Computed values

r2SCAN+rVV10 gives Au₄GeBi₅ (space group C2/m) a colour CIELAB (L*) of 87, a colour CIELAB (a*) of 0.00, a colour CIELAB (b*) of 3 and a colour CIELAB (C*) of 3.
r2SCAN predicts that Ta₃Nb₂B₆ (space group Cmmm) has a colour CIELAB (L*) of 77, a colour CIELAB (a*) of 1, a colour CIELAB (b*) of 6 and a colour CIELAB (C*) of 6.
r2SCAN predicts that LaBiScO₂ (space group Cmcm) has a colour CIELAB (L*) of 52, a colour CIELAB (a*) of 9, a colour CIELAB (b*) of -11 and a colour CIELAB (C*) of 14.
r2SCAN predicts that MgAg₇In₂Sn₂ (space group I4/mmm) has a colour CIELAB (L*) of 91, a colour CIELAB (a*) of 2, a colour CIELAB (b*) of 0.00 and a colour CIELAB (C*) of 2.
r2SCAN predicts that Sr₂NiRhSn₄ (space group Amm2) has a colour CIELAB (L*) of 70, a colour CIELAB (a*) of 1, a colour CIELAB (b*) of -3 and a colour CIELAB (C*) of 3.
r2SCAN predicts that Hf₂Ni₉As (space group P4/mmm) has a colour CIELAB (L*) of 80, a colour CIELAB (a*) of 2, a colour CIELAB (b*) of 5 and a colour CIELAB (C*) of 5.
r2SCAN predicts that Sc₂TaNbGe₂ (space group P4̄m2) has a colour CIELAB (L*) of 76, a colour CIELAB (a*) of 2, a colour CIELAB (b*) of 0.00 and a colour CIELAB (C*) of 2.
r2SCAN predicts that Ba₂Pt₄Ge₃Bi (space group P4̄m2) has a colour CIELAB (L*) of 81, a colour CIELAB (a*) of -6, a colour CIELAB (b*) of 14 and a colour CIELAB (C*) of 15.